ordered AgFeRh4Al0.5Ga1.5 (space group I4/mmm) by DFT (PBEsol) => enthalpy of mixing ΔH_mix from the P4/mmm end members AgFeRh4Al2 and AgFeRh4Ga2 -3.453 meV per atom, polycrystalline Poisson's ratio ν (Hill average) 0.346, longitudinal wave velocity of the polycrystalline aggregate 5.396 km/s, polycrystalline shear wave velocity 2.621 km/s, θD^el 366.3 K